According to B3LYP-D4/C-PCM, the fourth transition state in the aqueous oxidation of the Al-P bond of AlCl2(H2O)-PH2 (a cluster model of AlP) by H2O2 (3 further explicit waters, etchant at 1 mol/L, multistep oxidation; at this point: P-O forms, Al-P breaks, O-O breaks and 2 H transfers) has an aluminum–phosphorus separation along the bond to the leaving group of 2.819 Å and a modulus of the imaginary frequency ωi of 537 cm^-1.